| Compound | Symmetry | Functional | Energy relative to the composition-weighted average of SnO2 and GeO2 in their I41/amd forms [meV per atom] |
|---|---|---|---|
| GeO8Sn3 | #21 | revTPSS | 26.07 |